DFT results

Formula, Case, Method, Remark, "log₁₀(r(TiN(100))/r(SiO2)), T = 250 °C", "log₁₀(r(TiN(100))/r(SiO2)), T = 350 °C"
clean TiN(100) versus amorphous SiO2 with a surface OH density of 4.1 per nm², "initial uptake of RuO4 after the inhibitor trimethoxy(phenyl)silane (100 Pa; a layer with a one-molecule gap in each cell wherever it stays), at 10 Pa precursor", transition-state theory on optB88-vdW//r²SCAN+rVV10 (no better than guessing on published processes), "r2SCAN+rVV10 missed its lab check on sticking probabilities; first steps on ideal surfaces, not a film's selectivity; one patch of a glass that a learned potential made; the slab has a lower form; this approach missed its lab check on selectivity; uptake on TiN(100) may be too high", 7.8, 7.1